{"compound": "a shorted capacitor of polar (Pca21) Hf0.5Zr0.5O2 (001) between Ti-ended TiN(111) electrodes", "system": "8 cation planes thick, ordered alloy, rock-salt TiN strained to fit the film, abrupt single-domain model, polarization counted from cubic fluorite, polarized from bottom to top, with one O vacancy between cation planes 6 and 7 from the bottom, on a site that is threefold in the bulk, one per 79 Å², neutral cell", "method": "r2SCAN+rVV10", "remark": "not checked against measurements; the film became distorted at an interface", "distance between the vacant site and its nearest Zr neighbour in the relaxed structure [Å]": 2.19, "distance between the vacant site and its nearest O neighbour in the relaxed structure [Å]": 2.51, "distance between the vacant site and its nearest Hf neighbour in the relaxed structure [Å]": 2.05}